Calculated properties

Calculations on gaseous In(NCO) (name: (isocyanato)indium) with binary-encounter-Bethe (BEB) theory on Hartree-Fock orbitals with an ωB97M-V threshold (remark: not checked against measurements) yield a total electron ionization (EI) cross-section maximum of 8.23 Å² and a position of the maximum in the electron ionisation cross-section of 85 eV.

With optB88-vdW//rev-vdW-DF2, we obtain for atomic C adsorbed on Al-terminated γ-TiAl(110) (periodic surface cell of 1.37 square nanometres) (remark: not checked against measurements; the surface itself rearranges; lies above a mixture of thinner and denser layers in rev-vdW-DF2) an average formation energy per adsorbate with respect to CH4 and H2 gases, 4.4 adsorbates/nm² of 1.32 eV and an average formation energy per adsorbate with respect to CH4 and H2 gases, 6.6 adsorbates/nm² of 1.29 eV.

Calculations on gaseous SeF (name: selenium monofluoride) with ωB97X-D3(BJ) yield a ZPE correction of 0.044 eV and a harmonic frequency of 714 cm⁻¹.

With PBEsol on rescaled r2SCAN geometries, we obtain for a free-standing 0.68 nm thick (110) film of Ir (Fm-3m) (5 atomic layers, with 9.5 Cl atoms/nm² adsorbed in an ordered layer on the top face) (remark: not checked against measurements; the adsorbed atoms are so close that they probably repel and overlap) an energy of adsorption per chlorine atom from 1/2 Cl2, negative when bound, neglecting zero-point vibrations of -1.65 eV.

With LDA, we obtain for wurtzite-structure ZnO with 25% of its cation sites occupied by Ca (film orientation (0001), 0% biaxial strain, Zn36Ca12O48 simulation cell, one quasi-random structure) (remark: not checked against measurements) a cell parameter a of 3.324 angstrom and a c lattice parameter of 5.163 angstrom.

Calculations on 180° domain wall on (110) in ferroelectric orthorhombic Pca2_1 Hf0.5Zr0.5O2 with La substituted for Hf at the wall (with the tetragonal pattern reversed and the polar layers in register, cations ordered in planes that alternate along c, charge -1, defect at (0.5, 0.5, 0) of the non-polar parent's cell, one defect per 74 Å² of wall, wall moving with oxygen crossing the cation plane) with r2SCAN+rVV10 (remark: not checked against measurements; depends on the cell's width; uncorrected for its images' field, which can attract the wall) yield an energy barrier for the domain wall to step through the defect in the easier direction of 0.141 eV, an Eb (wall step through the defect, harder direction) of 0.646 eV, an overall activation energy for the domain wall to cross the defect, easier direction of 0.615 eV and a ΔE_barrier for the DW to pass the defect, overall, harder direction of 0.695 eV.

With LAK on r2SCAN geometries, we obtain for heavily Bi-doped 4H-SiC (P6_3mc) with 2.08% substitution on the Si sublattice (1.0×10²¹ cm⁻³) (periodic supercell, dopant charge state q = 0, k site next to 4 C, undoped r2SCAN cell parameters, site point group 3m, SOC not included) (remark: not checked against measurements; another form is close in energy, and other methods may prefer it; one dopant per cell can't show mixed charge states) a ratio of free-carrier concentration in the host bands to dopant concentration of 0.00.

Calculations on the gas-phase reaction PtBr(CO)⁻ → PtBr⁻ + CO with ωB97M-V//ωB97X-D3(BJ) (remark: not checked against measurements; includes a large, rough spin-orbit shift; unsure, as CCSD(T) disagrees) yield a dissociation energy D_0 of 3.68 eV.

Calculations on tricarbonyl(trimethylenemethane)ruthenium adsorbed on a full inhibitor layer of bis(dimethylamino)dimethylsilane (bound by SiMe2(NMe2)2 + H* → SiC4H12N* + C2H7N; 2.0 per nm²), less one molecule per cell, on β-Si3N4(0001) surface terminated with 6.0 OH nm⁻² and 6.0 NH nm⁻² (1.50 nm² periodic slab model) with r2SCAN+rVV10 (remark: not checked against measurements; the slab has a lower form) yield an adsorption energy for molecular (undissociated) adsorption, negative if favorable of -0.70 eV.

With RPBE//rev-vdW-DF2, we obtain for SiH2SiH2 adsorbed on Ni-terminated δ-Ni2Si(100) (axes b < a < c) (remark: the same calculation in rev-vdW-DF2 missed its lab check) a formation energy relative to SiH4(g) and H2(g) of -1.68 eV.

With r2SCAN+rVV10, we obtain for the TiI4/α-Al2O3(0001) adsorption system, bare surface (adsorbed as the whole molecule, 0.73 per square nanometre) (remark: partly dissociated, with a bond stretched by over 18%; at best metastable, as a reacted form is lower in r2SCAN+rVV10) a surface distortion energy of 3.39 eV, a distortion energy of the adsorbate, E_dist,ads of 4.86 eV, an interaction energy of the strained adsorbate and surface in the distortion/interaction analysis of -11.35 eV, a nonlocal vdW term of the adsorption energy of -0.80 eV, a change in zero-point energy upon adsorption of 0.02 eV and a maximum adsorbate vibrational wavenumber (harmonic approximation) of 321 cm⁻¹.

Calculations on MoF6 adsorbed on a full inhibitor layer of butanal (bound by butanal → C4H7O* + ½ H2; 5.6 per nm²), less one molecule per cell, on clean TiN(100) (10 Pa gas pressure, 1.78 nm² cell) with transition-state theory on optB88-vdW//r2SCAN+rVV10 (remark: not checked against measurements; with estimated vibrations) yield a log10 of the equilibrium fractional coverage by the intact molecule at 400 °C, ignoring reactions of 0.0.

Calculations on Al(CH3)Cl2 adsorbed on Rh(211) with rev-vdW-DF2 (remark: some starts fell apart, so it may be short-lived) yield a shortest Al–Rh bond length between adsorbate and surface of 2.49 angstrom, a shortest C–Rh bond length between adsorbate and surface of 2.18 angstrom, a shortest Cl–Rh bond length between adsorbate and surface of 2.42 angstrom, a r(Al–C) within the adsorbate of 2.28 angstrom, a d_max(C-H) within the adsorbate of 1.12 angstrom and a d_max(Al-Cl) within the adsorbate of 2.33 angstrom.

With r2SCAN-D4//ωB97X-D3(BJ), we obtain for the gas-phase dissociation SiCl2(OEt) → SiCl2 + OEt (remark: not checked against measurements; a structure keeps a stray imaginary mode) a BDE(0 K) of 3.11 eV.

With PBEsol ΔSCF on r2SCAN+rVV10 geometries, we obtain for a Si atom (in C3H9Si; bonded to 3 C, and to O of the surface) of the adsorbed product of the step O-H* + SiMe3(NMe2) → O-SiMe3* + HNMe2 on α-cristobalite SiO2(101) slab terminated by 2.4 Me3SiO and 2.4 OH groups per nm² of surface (adsorbate coverage of 0.61 per nm²) (remark: not checked against measurements; one of several forms of this termination; the product may have lower forms) a Si 2p3/2 binding energy shift with respect to Si bound to one N and 3 C in gaseous (dimethylamino)trimethylsilane of -0.27 eV.

Calculations on the Ta_Al defect in CsCl-type RuAl with PBEsol (remark: not checked against measurements) yield a defect relaxation volume of 4.9 Å^3, a strain derivative of the formation energy under tensile biaxial strain in the (001) plane of -70 meV/% and a slope of defect formation energy vs. axial tensile strain, uniaxial stress in the [100] direction of -24 meV/%.

With r2SCAN+rVV10, we obtain for single-layer SnSe with the SnS-type structure (uniform polarization reversal at fixed lattice) (remark: not checked against measurements) an energy barrier for polarization reversal of 66.63 meV per 4-atom cell.

Calculations on gaseous SiH3(NSi2H6) (name: trisilylamine (TSA)) with ωB97M-V without VV10//ωB97X-D3(BJ) (remark: not checked against measurements) yield a static isotropic electronic polarizability α_iso of 12.8 Å^3.

Calculations on gaseous [(MgBr2)2]⁻ (doublet, rearranged, anion of: magnesium dibromide dimer) with ωB97X-D3(BJ) yield a ZPE correction of 0.136 eV, a lowest harmonic frequency of 51 cm⁻¹ and a maximum harmonic vibrational wavenumber of 427 cm⁻¹.

With transition-state theory on optB88-vdW//r2SCAN+rVV10, we obtain for the reaction [C4H9S]* + HfCl4 → Cl* + [C4H9S]HfCl3 at a full inhibitor layer of butanethiol (bound by BuSH → C4H9S* + ½ H2; 6.1 per nm²), less one molecule per cell, on clean copper (111) surface (10 Pa gas pressure, 1.48 nm² cell) (remark: not checked against measurements; from a constrained structure, not a true saddle; the products lie above the transition state; the separated products may be too high; the top may be a constrained point on the way into the layer; with estimated vibrations) a log10(r_net / s⁻¹) per site at 150 °C, competing reactions neglected of -5.8, a log10(r_net / s⁻¹) per site at 250 °C, competing reactions neglected of -4.8 and a log10(r_net / s⁻¹) per site at 350 °C, competing reactions neglected of -4.1.

With r2SCAN+rVV10 + harmonic transition-state theory, we obtain for a near-interface O dangling bond bonded to two Hf for a-HfO2 on 1L-WSe2 (1.2 Å into the amorphous HfO2 from interface 2, total charge 0, reaction: O-H → bare O + H on a nearby anion) (remark: one path at one site in one model; only H's modes are counted; no tunnelling; not checked against measurements) a hydrogen-to-deuterium isotope effect on the forward reaction rate at 125 °C of 3.9 and a hydrogen-to-deuterium isotope effect on the forward reaction rate at 400 °C of 2.5.

With ωB97X-D3(BJ), we obtain for the product complex of the gas-phase reaction Si(CH3)3(NHSi(CH3)3) + Si(OH)2(OSiH3)2 → Si(CH3)3(OSi(OH)(OSiH3)2) + Si(CH3)3(NH2) (singlet; second reactant: a molecular model of a geminal silanol; surface modeled: silica) a d(H–N) for the bond formed by the reaction of 1.01 angstrom and a MBO of the H–N bond that forms in the reaction of 0.94.

With HSE06, we obtain for bismuth ad-atom on a single freestanding sheet of 2H-phase WSe2 (remark: the carrier is lower when delocalised; such values missed their lab check) an acceptor ionization energy (0/-) of 2.39 eV, an acceptor level (0/-) below Ec of -0.31 eV and a vacuum-referenced (0/-1) charge transition level of -3.08 eV.

With LDA, we obtain for the polar Pca2₁ phase of Hf0.5Zr0.5O2 with 6.25 cat.% Y and F on 3.12% of anion sites (zero external stress, random alloy modelled by one Hf15Zr15Y2O62F2 SQS) an average clamped static dielectric constant of 22.2, a static dielectric constant for E ∥ a (long axis), clamped cell of 19.6, a clamped static relative permittivity along b of 24.1 and a clamped static relative permittivity along the polar axis c of 23.0.

With r2SCAN, we obtain for ZrO2 (Pca2₁) doped with Ce at 6.25% of the cation sublattice (film orientation (001), +3% biaxial strain, Zr30Ce2O64 simulation cell, one quasi-random structure) (remark: not checked against measurements) a cell parameter a of 5.464 angstrom, a unit-cell dimension along the b axis of 5.251 angstrom and a c lattice parameter of 5.047 angstrom.

Calculations on an H atom (neighbours Ga at 1.61 Å (which has 3 O), In at 1.96 Å (4 O); nearest O at 2.59 and 2.63 Å) at an O vacancy holding one H (charge 0; as H on metal; the missing O was bonded to 1 In and 2 Ga; nearest metals Ga at 1.6 Å, In at 2.1 Å, Ga at 2.4 Å, In at 3.5 Å and Zn at 3.5 Å) in low-density a-InGaZnO4 (ρ = 5.53 g/cm³) with r2SCAN (remark: a learned potential made the glass; this form is never the stable one in HSE06) yield a Ns↑ − Ns↓ in the atom's PAW sphere of 0.001 electrons.

With r2SCAN + Kubo-Greenwood on PBEsol geometries, we obtain for amorphous CoSi (melt-quenched, atoms at rest) (remark: this method missed its lab check on glasses; the true value may be far higher, owing to localization; a learned potential made the glass) a residual electrical resistivity of 314 μΩ·cm.

Calculations on an O atom (bonded to 1 In and 2 Ga at 1.86 to 2.17 Å) in amorphous multicomponent oxide with In, Ga and Zn cations in a mole ratio of 2:2:1 (non-defective cell, melt-quench realization 8) with r2SCAN (remark: such values missed their lab check; a learned potential made the glass) yield a ¹⁷O quadrupole coupling constant (C_Q) of 5.60 MHz and an electric field gradient asymmetry parameter of 0.14.

With r2SCAN+rVV10, we obtain for P21/c HfO2 with 12.5% of the cations replaced by La, charge-balanced by O vacancies at 3.12% site concentration (epitaxially strained to the (001) plane of the polar phase at 0% biaxial strain, in its own lowest-energy orientation, single Hf28La4O62 SQS) a crystal density of 9.591 g/cm^3 and an effective infrared-active mode frequency of 322 cm⁻¹.

Calculations on a Cl atom (in Cl4Ta; bonded to Ta, and to Hf of the surface; Cl-Ta 2.49 Å, Cl-surface Hf 2.59 Å) of the adsorbed product of the step O-H* + TaCl5 → O-TaCl4* + HCl on hydroxylated m-HfO2(-111) with terminal and bridging OH coverages of 2.3 and 2.3 nm⁻² (adsorbate coverage of 0.76 per nm²) with r2SCAN+rVV10 (remark: the product may have lower forms) yield a vertical distance above the highest heavy atom of the adsorbate-free surface of 1.0 angstrom.

Calculations on the gas-phase dissociative electron attachment e⁻ + Zn(OSiMe3)2 → Zn(OSiMe3) + OSiMe3⁻ with ωB97M-V//ωB97X-D3(BJ) (remark: not checked against measurements) yield a thermodynamic threshold energy at 0 K of 1.53 eV.

Calculations on rutile NbO2 (P42/mnm) (r2SCAN structure) with r2SCAN + SOC (remark: the lattice has imaginary phonons at 295 K in one or more functionals) yield an average carrier speed at the Fermi level of 4.87 ×10⁵ m/s.